First-principles data

| Crystal | Symmetry | Functional | V/N [Å^3/atom] |
|---|---|---|---|
| osmium digermanide (OsGe$_{2}$) | C2/m, #12 | revPBE | 16.3 |